With r2SCAN on r2SCAN+rVV10 geometries, we obtain for a surface Mo atom (bonded to H and 10 Mo; level with the adsorbate-free surface's top heavy atom; one of 2 alike) beside the adsorbed product of the step EtSH → SEt* + H* (EtSH dissociates at a bond to H) on bare Mo(110) (coverage 0.89 per nm²) (remark: the product may have lower forms) a Bader charge of Mo (ground state) of 0.07 e and a Bader charge of Mo (with the core hole, counting its charge) of -0.36 e.